1. a free-standing (001) film of 6 cation layers cut from tetragonal (P42/nmc) Hf0.5Zr0.5O2, indexed on a 3.6 × 3.6 × 5.2 Å cell, Hf and Zr in alternate planes, 1×2 cell, bare: r2SCAN+rVV10 (remark: not checked against measurements; it may have no barrier to the lower form; only metastable) mean bond length in cation layer 1 (counted from the surface, mean of both faces) 2.049 Å, mean bond length in cation layer 2 (counted from the surface, mean of both faces) 2.110 Å, mean bond length in cation layer 3 (counted from the surface, mean of both faces) 2.130 Å
2. a free-standing (101) film of 6 cation layers cut from rutile (P42/mnm) SnO2, in-plane lattice relaxed, with areas as cut, bare: r2SCAN+rVV10 (remark: not checked against measurements) mean bond length in cation layer 1 (counted from the surface, mean of both faces) 2.036 Å, mean bond length in cation layer 2 (counted from the surface, mean of both faces) 2.052 Å, mean bond length in cation layer 3 (counted from the surface, mean of both faces) 2.053 Å
3. T-phase (P42/nmc) ZrO2 (100) film with 8 layers of metal ions and vacuum on both sides, indexed on a 3.6 × 3.6 × 5.2 Å cell, with 1 NH3 taken up on each face per 37 Å² cell: r2SCAN+rVV10 (remark: not checked against measurements; it may have no barrier to the lower form; sensitive to the arrangement of H; only metastable) mean bond length in cation layer 1 (counted from the face with the higher vacuum level) 2.104 Å, mean bond length in cation layer 2 (counted from the face with the higher vacuum level) 2.136 Å, mean bond length in cation layer 3 (counted from the face with the higher vacuum level) 2.182 Å, mean bond length in cation layer 4 (counted from the face with the higher vacuum level) 2.159 Å, mean bond length in cation layer 5 (counted from the face with the higher vacuum level) 2.166 Å, mean bond length in cation layer 6 (counted from the face with the higher vacuum level) 2.148 Å
4. self-supporting (100)-cut sheet of tetragonal anatase (I41/amd) TiO2 made up of 8 layers of cations, at -2% biaxial strain, bare: r2SCAN+rVV10 (remark: not checked against measurements) mean bond length in cation layer 1 (counted from the surface, mean of both faces) 1.872 Å, mean bond length in cation layer 2 (counted from the surface, mean of both faces) 1.933 Å, mean bond length in cation layer 3 (counted from the surface, mean of both faces) 1.924 Å, mean bond length in cation layer 4 (counted from the surface, mean of both faces) 1.933 Å
5. a free-standing (111) film of 5 cation layers cut from non-polar orthorhombic (Pbcn) HfO2, indexed on a 4.9 × 5.7 × 5.2 Å cell, with 4 H2O taken up on each face per 48 Å² cell: r2SCAN+rVV10 (remark: not checked against measurements; some molecules are loosely bound and turn easily; sensitive to the arrangement of H) mean bond length in cation layer 1 (counted from the face with the higher vacuum level) 2.078 Å, mean bond length in cation layer 2 (counted from the face with the higher vacuum level) 2.081 Å, mean bond length in cation layer 3 (counted from the face with the higher vacuum level) 2.081 Å, mean bond length in cation layer 4 (counted from the face with the higher vacuum level) 2.080 Å, mean bond length in cation layer 5 (counted from the face with the higher vacuum level) 2.080 Å
6. unsupported (01-12) slab of corundum-type α-Ga2O3 (space group R-3c) containing 8 cation layers, indexed on a 5.0 × 5.0 × 13.4 Å cell, bare: r2SCAN+rVV10 (remark: not checked against measurements) mean bond length in cation layer 1 (counted from the surface, mean of both faces) 1.941 Å, mean bond length in cation layer 2 (counted from the surface, mean of both faces) 1.994 Å, mean bond length in cation layer 3 (counted from the surface, mean of both faces) 1.977 Å, mean bond length in cation layer 4 (counted from the surface, mean of both faces) 1.984 Å
7. free-standing (10-11) film of 6 cation layers cut from hexagonal (P-3m1) La2O3, indexed on a 3.9 × 3.9 × 6.1 Å cell, bare: r2SCAN+rVV10 (remark: not checked against measurements) mean bond length in cation layer 1 (counted from the surface, mean of both faces) 2.364 Å, mean bond length in cation layer 2 (counted from the surface, mean of both faces) 2.456 Å, mean bond length in cation layer 3 (counted from the surface, mean of both faces) 2.434 Å
8. freestanding Al2O3 thin film with (-201) surfaces and 10 cation layers derived from the bulk θ structure (C2/m), indexed on a 11.8 × 2.9 × 5.6 Å cell, bare: r2SCAN+rVV10 (remark: not checked against measurements) mean bond length in cation layer 1 (counted from the surface, mean of both faces) 1.828 Å, mean bond length in cation layer 2 (counted from the surface, mean of both faces) 1.836 Å, mean bond length in cation layer 3 (counted from the surface, mean of both faces) 1.847 Å, mean bond length in cation layer 4 (counted from the surface, mean of both faces) 1.852 Å, mean bond length in cation layer 5 (counted from the surface, mean of both faces) 1.849 Å
9. (110) slab in vacuum with 4 cation layers cleaved from bulk α-PbO2-type GeO2 (space group Pbcn), indexed on a 4.3 × 5.3 × 4.8 Å cell, bare: r2SCAN+rVV10 (remark: not checked against measurements) mean bond length in cation layer 1 (counted from the surface, mean of both faces) 1.869 Å, mean bond length in cation layer 2 (counted from the surface, mean of both faces) 1.887 Å
10. wurtzite GaN (11-20) slab model (space group P63mc, 10 cation layers, no substrate), with 1 NH3 taken up on each face per 29 Å² cell: r2SCAN+rVV10 (remark: not checked against measurements) mean bond length in cation layer 1 (counted from the surface, mean of both faces) 1.905 Å, mean bond length in cation layer 2 (counted from the surface, mean of both faces) 1.945 Å, mean bond length in cation layer 3 (counted from the surface, mean of both faces) 1.951 Å, mean bond length in cation layer 4 (counted from the surface, mean of both faces) 1.948 Å, mean bond length in cation layer 5 (counted from the surface, mean of both faces) 1.948 Å